Calculated properties

Mo(NH2)F2 on β-Mo2N(001) with both Mo and N atoms in the terminating layer; rev-vdW-DF2; shortest Mo-Mo bond length at the adsorbate/surface interface 2.62 Å; minimum adsorbate–surface F–Mo distance 2.07 Å; minimum adsorbate–surface N–Mo distance 2.11 Å; longest Mo–F bond in the adsorbed species 2.05 Å; r(Mo–N) within the adsorbate 2.08 Å; r(N–H) within the adsorbate 1.03 Å
adsorbed MoO(N(CH3)2) on Mo(321); rev-vdW-DF2; shortest Mo-Mo bond length at the adsorbate/surface interface 2.49 Å; minimum adsorbate–surface N–Mo distance 2.21 Å; minimum adsorbate–surface O–Mo distance 2.02 Å; r(Mo–N) within the adsorbate 2.10 Å; longest C–N bond in the adsorbed species 1.48 Å; r(Mo–O) within the adsorbate 1.99 Å